{"compound": "La2RhGe2", "space_group": "C2/m", "method": "r2SCAN meta-GGA", "shortest Ge–Ge bond length [Å]": 2.51, "first-neighbor distance r(Rh–Ge) [Å]": 2.54, "first-neighbor distance r(La–Rh) [Å]": 2.97, "first-neighbor distance r(La–Ge) [Å]": 3.09}
{"compound": "PrRh6Ge4", "space_group": "P-6m2", "method": "r2SCAN meta-GGA", "first-neighbor distance r(Rh–Ge) [Å]": 2.48, "first-neighbor distance r(Pr–Ge) [Å]": 3.14}
{"compound": "BaPt2Sb2", "space_group": "C2/m", "method": "r2SCAN+rVV10", "first-neighbor distance r(Pt–Sb) [Å]": 2.65, "first-neighbor distance r(Ba–Pt) [Å]": 3.35}
{"compound": "ThRuHg", "space_group": "Cmcm", "method": "r2SCAN meta-GGA", "first-neighbor distance r(Ru–Hg) [Å]": 2.78, "first-neighbor distance r(Th–Ru) [Å]": 2.79}